When a surface Si atom (bonded to Si and Ge, and to O of the adsorbate; 0.7 Å below the adsorbate-free surface's top heavy atom) beside reacted N2O (split into N2 (with no bond to the surface) and O (on Si)) on (100)-oriented Si<sub>0.5</sub>Ge<sub>0.5</sub> with a bare surface (tilted dimers, p(2×2) superstructure) (adsorbed at a surface density of 0.82 × 10¹⁴ per cm²) is calculated with r2SCAN on r2SCAN+rVV10 geometries (remark: one random arrangement of the alloy; other products may be lower; less sure, as electrons probably drifted into a level that the hole pulls down), the Si Bader charge (core-hole state, incl. hole charge) is 0.31 e.
When a Si atom (in a molecule with no bond to the surface; bonded to 3 O and C) of intact adsorbed Si(nPr)(OMe)3 on β-Si<sub>3</sub>N<sub>4</sub> (0001) facet functionalized with NH<sub>2</sub> at 6.0/nm² and NH at 6.0/nm² (adsorbed at a surface density of 0.67 × 10¹⁴ per cm²) is calculated with r2SCAN on r2SCAN+rVV10 geometries, the Bader charge on Si in the ground state is 3.09 e, the Si Bader charge (core-hole state, incl. hole charge) is 2.92 e and the adsorbate's uptake of Bader electrons in response to core ionisation (overstates the charge transfer) is 0.05.
When a surface Si atom (bonded to 3 Si, and to C of the adsorbate; 2.0 Å below the adsorbate-free surface's top heavy atom) beside reacted InMe3 (split into C2H6BrIn (with Br from the slab, with no bond to the surface) and CH3 (on Si)) on Si(100)-(2×1) with the dangling bond of every dimer atom saturated by one Br (adsorbed at a surface density of 0.85 × 10¹⁴ per cm²) is calculated with r2SCAN on r2SCAN+rVV10 geometries (remark: other products may be lower), the Bader charge on Si in the ground state is 0.93 e and the Si Bader charge (core-hole state, incl. hole charge) is -0.63 e.
We ran r²SCAN on the complex formed by Si at the Y position and Hf at the Y position in cubic yttrium oxide (charge 0, on the Y site with 6 O at 2.25 to 2.33 Å, atom: Si with 3 O at 1.70 to 1.71 Å and 3 Y at 2.91 to 3.02 Å, part of the defect) and found that its ground-state Bader charge of Si is 1.84 e.
We ran r²SCAN on Si diffusing by the vacancy mechanism in Ru<sub>2</sub>Al<sub>3</sub> (space group I4/mmm) (initial configuration Si on Ru site plus V(Ru), ground-state pair has Si shifted to the Al site) and found that its Bader charge of Si in the lowest-energy configuration is 0.11 e, its magnetic moment of Si in the lowest-energy state is 0 μ_B, its ΔV<sub>rel</sub> (ground state) is 1.3 Å3, its d<sub>min</sub>(Si-Ru) in the lowest-energy configuration is 2.39 Å and its d<sub>min</sub>(Si-Al) in the lowest-energy configuration is 2.65 Å.
We ran r2SCAN on r2SCAN+rVV10 geometries on a Si atom (bonded to 2 H and 2 I) of intact adsorbed SiH2I2 on pristine GaN (10-10) facet (adsorbed at a surface density of 1.01 × 10¹⁴ per cm²) (remark: at best metastable, as a reacted form is lower) and found that its Bader charge on Si in the ground state is 2.31 e.
When a Si atom (bonded to H and 3 N, and to O of the surface) of intact adsorbed SiH(NMe2)3 on bare monoclinic HfO2(-111) (coverage 0.76 per nm²) is calculated with r2SCAN on r2SCAN+rVV10 geometries, the Bader charge on Si in the ground state is 3.02 e, the Si Bader charge (core-hole state, incl. hole charge) is 2.70 e and the adsorbate's uptake of Bader electrons in response to core ionisation (overstates the charge transfer) is 0.31.
When the complex formed by Cl at the C position and Be at the Si position in 4H-silicon carbide (4H polytype, charge -1, on the Si site with 4 C at 1.88 to 1.89 Å and the C site with 4 Si at 1.88 to 1.90 Å, atom: Si with 3 C at 1.85 Å and 3 Si at 2.47 to 2.49 Å, 2.6 Å from the defect) is calculated with r²SCAN, the ground-state Bader charge of Si is 1.90 e and the Δq<sub>Bader</sub>(Si) relative to the pristine bulk is -0.84 e.
When an added Si atom (bonded to 1 O at 1.68 Å and 3 N at 1.78 to 1.88 Å; 0.5 Å outside the electrode's outer plane) at Si on Ti's site (0.5 Å outside the electrode's outer plane) in a stack of monoclinic HfO2(010) between TiN(001) electrodes is calculated with r²SCAN (remark: one small model of the interface; the stack has a lower, rebuilt form), the Bader charge on Si in the ground state is 3.11 e.
We ran r2SCAN on r2SCAN+rVV10 geometries on a surface Si atom (bonded to 2 Si and 4 Ti, and to S of the adsorbate; level with the adsorbate-free surface's top heavy atom) beside intact adsorbed SO2 on bare C54-TiSi2(001) (coverage 0.64 per nm²) (remark: the thin slab distorts; the surface is metastable, as it has a lower form; at best metastable, as a reacted form is lower) and found that its Bader charge on Si in the ground state is -0.14 e and its Si Bader charge (core-hole state, incl. hole charge) is -0.83 e.
When a Si atom (bonded to 2 F, and to O of the surface) of intact adsorbed SiF2 on alpha-quartz SiO<sub>2</sub>(0001) bearing 9.7 geminal silanol groups per square nanometer (adsorbed at a surface density of 0.70 × 10¹⁴ per cm²) is calculated with r2SCAN on r2SCAN+rVV10 geometries, the Bader charge on Si in the ground state is 1.73 e, the Si Bader charge (core-hole state, incl. hole charge) is 2.16 e and the adsorbate's uptake of Bader electrons in response to core ionisation (overstates the charge transfer) is 0.26.
When cobalt monosilicide (space group P2<sub>1</sub>3) (B20 prototype) is calculated with r²SCAN, the q<sub>Bader</sub>(Si), site coordinated by 7 Co + 6 Si is 0.56 e and the q<sub>Bader</sub>(Co), site coordinated by 7 Si + 6 Co is -0.56 e.
We ran r2SCAN on r2SCAN+rVV10 geometries on a surface Si atom (bonded to 4 Ni and Si, and to F of the adsorbate; 0.1 Å above the adsorbate-free surface's top heavy atom; one of 2 alike) beside reacted SF4 (split into F2S (on Ni) and 2 × F (on Si)) on pristine (010) facet of Pnma NiSi (smallest lattice constant b) (adsorbed at a surface density of 0.89 × 10¹⁴ per cm²) (remark: the thin slab distorts; the surface is metastable, as it has a lower form; other products may be lower) and found that its Bader charge on Si in the ground state is 1.05 e, its Si Bader charge (core-hole state, incl. hole charge) is 0.40 e and its CLS_max − CLS_min for Si 2p3/2 over like atoms (initial state) is 0.09 eV.